Calculated properties

formula & case & functional & remark & result \\
\hline
elemental silicon & substitutional tin complexed with nitrogen at an interstitial site, charge -1, atom: N with 3 Si at 1.74 to 1.76 Å, part of the defect & r2SCAN ΔSCF & such values missed their lab check; one k-point can split like atoms by about 0.3 eV & N 1s binding energy minus that of nitrogen substituting for silicon in charge state -1 -0.36 eV; N 1s BE shift due to initial-state effects, relative to the N-on-Si defect at q = -1 -0.68 eV; final-state contribution to the N 1s core-level shift relative to N on the Si site in charge state -1 0.32 eV \\
gas-phase reaction HfCl3(NHiPr) → HfCl3(NH2) + propene & - & PBE0-D3(BJ) & not checked against measurements & enthalpy of activation at 298 K (one step) 285.5 kJ/mol; S$_{TS}$ − S$_{reactants}$ at 298 K and 1 bar, single step 16 J/(mol K) \\
zinc-blende Si$_{0.5}$Ge$_{0.5}$ & silicon divacancy, ordered compound, not a random alloy, M$_{tot}$(q = +1) = 1 μB, M$_{tot}$(q = 0) = 0 μB & DD-r2SCAN & the same atoms are lower as another defect; it has rearranged away from the named sites; the spin is unsure; may be a broken-symmetry spin state & mass-weighted displacement ΔQ between charge states +1 and 0 1.96 amu^½ Å; largest shift in atomic position between the relaxed +1 and 0 charge states 0.10 Å \\
amorphous In-Zn mixed oxide with a molar In-to-Zn ratio of 1:1 & O atom (bonded to 1 In and 3 Zn at 1.95 to 2.08 Å), defect-free, melt-quenched sample 2 & r2SCAN with semicore states & such values missed their lab check; a learned potential made the glass & ¹⁷O C_Q -3.19 MHz \\
gas-phase reaction Zr(OiPr)4 + H2S → Zr(OiPr)3(SH) + iPrOH & - & PBE0-D3(BJ) & not checked against measurements & ΔH(298 K) of reaction 30.4 kJ/mol; ΔS(298 K, 1 bar) for the reaction 27 J/(mol K) \\
free-standing HfO$_2$ slab (parent phase: polar orthorhombic Pca21, orientation: (001), cation layers: 6) & c polar, 52 Å² 1×2 cell, 2 × (OH⁻ on the P+ surface, H⁺ on the P− surface), 2 Nd replacing Hf in the outermost cation layer at P+, 1 oxygen vacancy per cell & r2SCAN on r2SCAN+rVV10 geometries & the same calculation in r2SCAN+rVV10 missed its lab check; the doped film is only metastable with the dopants in the middle & segregation energy from the film's middle (negative if favorable) -0.666 eV per Nd \\
regular Si–Si linkage near the (001) Si/SiO$_2$ interface (model #3) & 1.6 Å into the Si from interface 1, total charge 0, reaction: Si-Si + H2 → Si-H + H-Si & RPBE & one path at one site in one model; the reactants have a lower arrangement; not checked against measurements & forward activation energy 1.49 eV; ΔE$_{rxn}$ 0.07 eV \\
low-density amorphous InGaZnO$_4$ (4.75 g/cm³) & O atom (bonded to 2 In and 2 Zn; 2.88 Å from the defect) at an O vacancy holding two H (charge 0; as two H on metals; the missing O was bonded to 1 In and 3 Zn; nearest metals Zn at 1.9 Å, In at 2.0 Å, Zn at 2.1 Å, Zn at 2.9 Å and Zn at 3.1 Å) & r2SCAN meta-GGA & not checked against measurements; a learned potential made the glass; with the core hole its sign may differ & initial-state chemical shift of the O 1s binding energy from its mean in the defect-free film -0.18 eV; initial-state contribution to the O 1s binding energy shift, referenced to the same atom with no defect present -0.02 eV \\